Fe2Ni3Si3 (Cmcm) by r2SCAN => atomic volume 11 Å³/atom
Zn2Nb2Te5 (P1) by r2SCAN+rVV10 => E_form -0.5 eV/atom
BaLaMnFeO6 (R3) by r2SCAN+U => ρ_calc 6.66 g/cm^3, signed distance to the hull of all other phases (positive above) 33 meV/atom
Ga2Sn2O5 (Cccm) by r2SCAN+rVV10 => atomic volume 15 Å³/atom
CoMn2O5(OH) (Pmn21) by r2SCAN => atomic volume 8 Å³/atom
Sn2RuSe6 (C2/m) by r2SCAN+rVV10 => atomic volume 23 Å³/atom
K4LiSn2N3 (P1) by r2SCAN => atomic volume 28 Å³/atom
CaGa2WTe6 (P-1) by r2SCAN => atomic volume 33 Å³/atom
Co6B (P4/nbm) by r2SCAN => ρ_calc 8.72 g/cm^3, signed distance to the hull of all other phases (positive above) 33 meV/atom, E_coh 4.98 eV/atom, total DOS at the Fermi energy 0.60 per eV per atom
HgGeSb2 (Cmmm) by r2SCAN+rVV10 => ρ_calc 6.52 g/cm^3, signed distance to the hull of all other phases (positive above) 192 meV/atom, E_coh 2.41 eV/atom, total DOS at the Fermi energy 0.15 per eV per atom
GaTi3N4 (P3m1), spin-restricted by r2SCAN => ρ_calc 5.57 g/cm^3, E_coh 5.98 eV/atom, total DOS at the Fermi energy 0.352 per eV per atom
LiCaNdF6 (P3), (10-11)-oriented surface by r2SCAN => surface energy γ 0.7 J m-2
KSr2Ni2O6 (I4/mmm) by r2SCAN+U => calculated energy band gap 0.0 eV
Co9S8 (nonacobalt octasulfide) (Fm-3m) by r2SCAN => E_form -0.4 eV/atom [observed: formation enthalpy -197 kcal/mol (298 K)]
Li5Fe3O8 (C222), double counting: following, bands: pbesol, kelvin: 600 by PBEsol+DMFT at 600 K, paramagnetic => largest persistent on-site moment along one axis in the paramagnetic DMFT solution 4.59 μB, largest single-axis instantaneous local moment from dynamical mean-field theory 4.63 μB
Fe3AlO6 (R3) by HSE06 => E_form -2.1 eV/atom